DFT results

We ran HSE06+D3(BJ) on monoclinic C18H14N2S4 (space group P2_1/c, #14) and found that its theoretical smallest direct gap is 3.161 eV and its directionally averaged hole effective mass (harmonic mean) is 4.372 m_e.